Computed values

LaAl2LuO6 (P3m1); r2SCAN; static dielectric constant ε_0 13.7
C2NbMo3 (P-3m1); r2SCAN; formation energy from the elements -0.26 eV per atom
BaZnBiBr (R-3m); optB88-vdW; formation energy from the elements -1.18 eV per atom
InGa2N2As (Imm2), +1.5% isotropic strain within the (001) plane; PBEsol; density of electronic states g(E) within roughly 0.2 eV on either side of the Fermi level 0.142 states/eV per atom; strain-induced change in total energy 2.878 meV atom⁻¹; mean biaxial stress (tension positive) 1.852 GPa